First-principles data

| crystal | system | functional | remark | IR intensity per cell with the field normal to the surface [km/mol] |
|---|---|---|---|---|
| α-cristobalite SiO2(101) slab bearing 4.9 single silanols (≡Si-OH) per square nanometer of surface | band of the Si-O stretch of O bonded to In and Si (one mode per cell) at the reacting site after the step O-H* + InMe3 → O-InMe2* + CH4, A_cell = 1.6 nm² | GGA-PBEsol | not checked against measurements; the product may have lower forms | 160 |
| β-Si3N4(0001) with 6.0 NH2 and 6.0 NH per nm² | band of the antisymmetric N-C stretch of CH3 bonded to N (mixed with the skeletal bend at Si bonded to C and three N; 2 modes per cell) at the reacting site after the step N-H* + SiMe2(NMe2)2 → N-SiMe(NMe2)2* + CH4, 1.5 nm² cell | GGA-PBEsol | not checked against measurements; the product may have lower forms | 7.6 |
| H-terminated Si(110) (apart from the reaction site) | band of the bend of SiH bonded to three Si (4 modes per cell) at the reacting site before the step SiH3* → SiH* + H2(g) (at two bonded surface atoms (Ge-SiH3 and Ge-H)), A_cell = 1.3 nm² | r2SCAN+rVV10 | not checked against measurements; this method's intensities are noisy on Si and Ge, and weak ones by twofold or more | 2.7 |
| AlN(10-10) slab with a single H adsorbed on every top-layer N and a single NH2 on every top-layer Al | band of the symmetric C-H stretch of CH3 bonded to Si (3 modes per cell) at the reacting site after the step N-H* + SiMe3(NMe2) → N-SiMe3* + HNMe2, A_cell = 0.9 nm² | rev-vdW-DF2 | not checked against measurements; the product may have lower forms | 4.3 |